{"formula": "LaYNi2", "sg": "Amm2", "xc": "r2SCAN meta-GGA", "real dielectric function ε1(633 nm)": 0.88, "ε2 at 633 nm": 20}
{"formula": "ScZr2ZnN", "sg": "P4/mmm", "xc": "r2SCAN meta-GGA", "real dielectric function ε1(633 nm)": 9.3, "ε2 at 633 nm": 20}
{"formula": "Sc4Co3Al16", "sg": "P4/mmm", "xc": "r2SCAN meta-GGA", "real dielectric function ε1(633 nm)": 4.7, "ε2 at 633 nm": 25}
{"formula": "ordered Hg0.75Cd0.25Te", "sg": "P-43m", "xc": "r2SCAN+rVV10", "real dielectric function ε1(633 nm)": 15, "ε2 at 633 nm": 11}
{"formula": "TiPdCuSn", "sg": "F-43m", "xc": "r2SCAN meta-GGA", "real dielectric function ε1(633 nm)": 4.6, "ε2 at 633 nm": 14}
{"formula": "Ag5Se", "sg": "Cmmm", "xc": "r2SCAN meta-GGA", "real dielectric function ε1(633 nm)": -2.0, "ε2 at 633 nm": 20}
{"formula": "ScPd2In4", "sg": "P4/mmm", "xc": "r2SCAN meta-GGA", "real dielectric function ε1(633 nm)": -3.2, "ε2 at 633 nm": 17}
{"formula": "HfPd2Cu", "sg": "P4/mmm", "xc": "r2SCAN meta-GGA", "real dielectric function ε1(633 nm)": 5.6, "ε2 at 633 nm": 19}
{"formula": "LaCuGaGe2", "sg": "I-4m2", "xc": "r2SCAN meta-GGA", "real dielectric function ε1(633 nm)": -1.6, "ε2 at 633 nm": 25}
{"formula": "Sc8CAs3Se4", "sg": "R-3m", "xc": "r2SCAN meta-GGA", "real dielectric function ε1(633 nm)": 9.0, "ε2 at 633 nm": 7.2}
{"formula": "SrCu3As2", "sg": "C2/m", "xc": "r2SCAN meta-GGA", "real dielectric function ε1(633 nm)": 7.9, "ε2 at 633 nm": 12}
{"formula": "WMo3Te4S4", "sg": "P-6m2", "xc": "r2SCAN+rVV10", "real dielectric function ε1(633 nm)": 16, "ε2 at 633 nm": 13}